Calculated properties

DFT (r2SCAN) run on mercury beryllium selenide HgBeSe2 (space group I-42d, no. 122), temperature: 300 finished: lattice thermal conductivity along the c axis at room temperature (BTE, r2SCAN) = 1.43 W/m-K